Calculated properties

ωB97M-V//ωB97X-D3(BJ) predicts that the reactant complex of the gas-phase addition MoO2I2 + CH3OH → Mo(OHCH2O)(OH)I2 (singlet) (remark: not checked against measurements) has an enthalpy at 298 K relative to the separated reactants of -36.0 kJ/mol.